Computed values

1. BaCa2(CO3)2F2 in Cmcm: r²SCAN pressure derivative of the band gap -9.3 meV/GPa, theoretical ∂E_g/∂(ln V) 0.59 eV, theoretical change in the smallest direct energy gap per unit volumetric strain 0.31 eV, bulk modulus 63.8 GPa